Calculated properties

DFT (PBEsol) predicts that interstitial N at the IrAl(110)/Ta-terminated WC-type TaN(0001) interface (area per solute 1.14 nm², supercell with 9:16 surface cells, rotation angle 5.9°, in-plane strains in TaN of -0.4% and -4.2%) (remark: not checked against measurements; an idealized interface, with no sites tried inside the TaN) has a segregation energy from an interstitial site in bulk IrAl (negative if bound) (most stable site) of -3.69 eV.